Calculated properties

W_Si near the SiO2/Si3N4 interface, 1.2 Å from interface 2 in a-SiO2, coordinated by 1 N and 3 O; HSE06 (remark: one site in one model; includes a wider rearrangement of the stack; not converged with the cell's size; this method missed its lab check); (0/-2) charge transition level above the VBM of amorphous Si3N4 3.48 eV; (0/-2) charge transition level below the CBM of amorphous Si3N4 0.96 eV; (0/-2) charge transition level above the VBM of amorphous SiO2 5.82 eV; (0/-2) charge transition level below the CBM of amorphous SiO2 1.66 eV